AuBaScTe₃ (space group P2₁/m) | r2SCAN+rVV10 | elastic constant (C11): 43.5 GPa | elastic constant (C12): 24.9 GPa | elastic constant (C13): 35.7 GPa | elastic constant (C22): 84.2 GPa | elastic constant (C23): 29.7 GPa | elastic constant (C33): 63.7 GPa
In₂Se₃Si (space group P1̄) | r2SCAN+rVV10 | elastic constant (C44): 9.5 GPa | elastic constant (C55): 10.6 GPa | elastic constant (C66): 9.0 GPa | elastic constant (C14): -0.6 GPa | elastic constant (C15): -5.8 GPa | elastic constant (C16): 0.5 GPa
double perovskite CoIrLa₂O₆ | r2SCAN+U | elastic constant (C46): 1.4 GPa
Ge₃Sr₅ (space group I4/mcm) | r²SCAN | elastic constant (C11): 65.0 GPa | elastic constant (C12): 15.4 GPa | elastic constant (C13): 21.0 GPa | elastic constant (C33): 49.0 GPa | elastic constant (C44): 22.6 GPa | elastic constant (C66): 31.5 GPa
PdPtSi2 (space group P21/m) | r²SCAN | elastic constant (C44): 88.9 GPa | elastic constant (C55): 102 GPa | elastic constant (C66): 71.1 GPa | elastic constant (C15): -2.0 GPa | elastic constant (C25): -4.8 GPa | elastic constant (C35): -2.2 GPa
Ga₅RuY (space group P4/mmm) | r²SCAN | elastic constant (C11): 185 GPa | elastic constant (C12): 32.1 GPa | elastic constant (C13): 68.4 GPa | elastic constant (C33): 168 GPa | elastic constant (C44): 63.0 GPa | elastic constant (C66): 39.0 GPa
Nb₃S₆Se₂W (space group Imm2) | r2SCAN+rVV10 | elastic constant (C44): 12.5 GPa | elastic constant (C55): 68.0 GPa | elastic constant (C66): 12.6 GPa
InMg₂Rh₃ (space group P4/mmm) | r²SCAN | elastic constant (C11): 217 GPa | elastic constant (C12): 104 GPa | elastic constant (C13): 102 GPa | elastic constant (C33): 222 GPa | elastic constant (C44): 84.8 GPa | elastic constant (C66): 90.8 GPa